Computed values

* InAl3Sb2As2 (space group P1): r²SCANh (remark: doubtful: it includes the strain energy of another functional's geometry) energy of mixing from InAl3Sb4 and InAl3As4 in the Cm structure 36.60 meV/atom